DFT results

At the CHGNet 0.3.0 (machine-learned potential) level, LiCuVF6 (lithium copper vanadium fluoride) (space group P312) (remark: without LO-TO splitting) shows a highest Γ-point phonon frequency of 400 cm⁻¹.